Pr2CoO4 [Cmce]
functional: r2SCAN+U
ρ: 7.05 g cm⁻³
energy relative to competing phases: 20 meV/atom

Ti3Ru2Ir3Si2O20 [Cmmm]
functional: r2SCAN+U
remark: the magnetic order is undecided
magnetization M: 0.04 μ_B/atom

MgB50C2 [P222]
functional: r2SCAN meta-GGA
V/N: 7.4 A^3/atom

Co4Pd(01-12) surface [R-3m]
functional: r2SCAN+rVV10
surface energy σ: 2.30 J m-2

InAlTe2 [I4/mcm], start: HSE06
functional: G₀W₀@HSE06 with spin-orbit coupling
G₀W₀ margin of the topological class: 1.52 eV
E_inv (G0W0, negative for inverted bands): 1.52 eV

ZrCoNi2P [Pmm2], no spin
functional: r2SCAN+rVV10
heat of formation: -0.61 eV atom⁻¹

osmium monoboride (OsB) [P-6m2]
functional: r2SCAN meta-GGA
ρ: 16.18 g cm⁻³
energy of cohesion: 7.42 eV atom⁻¹
DOS at E_F: 0.237 per eV per atom

InTi2RuO5 [Cmcm]
functional: r2SCAN+U
magnetization M: 0.02 μ_B/atom

TiRu2O7 [P21/c]
functional: r2SCAN+rVV10
maximum local moment m_max: 1.02 Bohr magnetons
μ_0M: 0.00 T

WFeSi [F-43m]
functional: r2SCAN meta-GGA
modulus of rigidity (G): 136 GPa
E: 347 GPa

HoCoFeCl7 [C2]
functional: r2SCAN+U+rVV10
heat of formation: -1.71 eV atom⁻¹

Ba2GaSe3 [C2/m]
functional: r2SCAN meta-GGA
V/N: 35.0 A^3/atom